First-principles data

| crystal | case | functional | remark | 1-sigma scatter of the Ga 2p core-electron binding energy shift (ΔCEBE) across 4 sites where the atom concerned is gallium [eV] | 1-sigma scatter of the In 3d core-electron binding energy shift (ΔCEBE) across 15 sites where the atom concerned is indium [eV] | 1-sigma scatter of the Zn 2p core-electron binding energy shift (ΔCEBE) across 12 sites where the atom concerned is zinc [eV] |
|---|---|---|---|---|---|---|
| amorphous mixed oxide of indium, gallium and zinc in the atomic proportions 2:1:2 | metal atom (of those within 4 Å) whose 1s level changes most at an O vacancy (charge +2) | LAK ΔSCF on r²SCAN geometries | not checked against measurements; a learned potential made the glass; some sites include a lasting rearrangement of the glass | 0.19 | 0.26 | 0.56 |